orthoenstatite-type magnesium metagermanate, -2.25% (001) biaxial strain by MVS (remark: doubtful) → hole effective mass (harmonic mean over directions) 6.005 m0
CoNi3Ag4 (R3m) by DFT-r2SCAN (remark: doubtful) → E_form 0.30 eV/atom